Crystal; Space group; Functional; Result
C18H12Br2S4; P21/c; DFT-HSE06; calculated band-gap energy 2.24 eV
Tl2MnInO6; P1, #1; DFT-r2SCAN; "44 component of the elastic stiffness tensor in Voigt notation 49.8 GPa; 55 component of the elastic stiffness tensor in Voigt notation 56.9 GPa; 66 component of the elastic stiffness tensor in Voigt notation 64.6 GPa; 14 component of the elastic stiffness tensor in Voigt notation 2.1 GPa; 15 component of the elastic stiffness tensor in Voigt notation -1.8 GPa; 16 component of the elastic stiffness tensor in Voigt notation 15.6 GPa"
LaYPd4Ga2; P-6m2, #187; DFT-r2SCAN; "nearest-neighbour Pd–Ga distance 2.63 Å; nearest-neighbour Y–Pd distance 2.91 Å; nearest-neighbour La–Pd distance 3.08 Å"
C6H16Ag2Cl4N2; P21/c, #14; r2SCAN+rVV10; "principal component of the electric field gradient at the silver site 3.59 ×10²¹ V/m²; EFG asymmetry parameter η at the Ag site 0.74; principal component of the electric field gradient at the nitrogen site -1.84 ×10²¹ V/m²; EFG asymmetry parameter η at the N site 0.91; magnitude of the N quadrupole coupling constant 0.910 MHz; highest nuclear quadrupole resonance frequency of nitrogen 0.888 MHz"